Calculated properties

Nb2CrSe4 (C2/m), +2% uniaxial strain along [100], other dimensions held
functional: GGA-PBEsol
remark: doubtful
average DOS within approximately ±0.2 eV of the Fermi level: 0.875 states/eV per atom
elastic strain energy: 4.026 meV per atom
applied uniaxial stress (σ > 0 for tension): 3.574 GPa